DFT results

Compound; Symmetry; Case; experiment; Theory; E_b^exc of the direct-exciton ground state [eV]; 589 nm refractive index with excitonic contributions included
orthorhombic tridymite (SiO2); No. 20; -0.8% strain applied along the [100] axis; "unstrained SiO2 (amorphous, vitreous silica): refractive index = 1.45; unstrained SiO2 (α-quartz, P3121): exciton binding energy = 0.6 eV (single crystal, approximate, absorption edge minus first exciton peak)"; HSE06+BSE; 1.323; 1.531
Ag2CaPbCl6; No. 146; -; -; HSE06+BSE; 1.001; 2.025